{"compound": "NaLi2CeSb2", "space_group": "P-3m1", "method": "r²SCAN", "electron DOS mass m_de [m_e]": 1.4, "effective density of states for electrons at T = 300 K [cm⁻³]": 4.3e+19, "E(next same-spin CB) − E(lowest CB) [eV]": 0.01, "m_h [m_e]": 11, "m_h* (DOS) [m_e]": 8.1, "valence band effective density of states N_v at 300 K [cm⁻³]": 5.8e+20}
{"compound": "AcPdBr", "space_group": "P-3m1", "method": "r2SCAN+rVV10", "electron DOS mass m_de [m_e]": 7.9, "effective density of states for electrons at T = 300 K [cm⁻³]": 5.5e+20, "energy separation between the two lowest conduction bands [eV]": 0.22, "m_h [m_e]": 0.85, "m_h* (DOS) [m_e]": 6.8, "valence band effective density of states N_v at 300 K [cm⁻³]": 4.5e+20}
{"compound": "Rb3CoO3", "space_group": "P6_3/m", "method": "r2SCAN+U", "electron DOS mass m_de [m_e]": 0.35, "effective density of states for electrons at T = 300 K [cm⁻³]": 5.3e+18, "E(next same-spin CB) − E(lowest CB) [eV]": 2.14, "spin splitting between the conduction band edges [eV]": 0.20, "m_h [m_e]": 13, "m_h* (DOS) [m_e]": 19}
{"compound": "Ba2Bi", "space_group": "P4/nmm", "method": "r2SCAN+rVV10", "electron DOS mass m_de [m_e]": 0.41, "effective density of states for electrons at T = 300 K [cm⁻³]": 6.7e+18, "E(next same-spin CB) − E(lowest CB) [eV]": 0.00, "m_h [m_e]": 1.3, "m_h* (DOS) [m_e]": 4.1, "valence band effective density of states N_v at 300 K [cm⁻³]": 2.1e+20}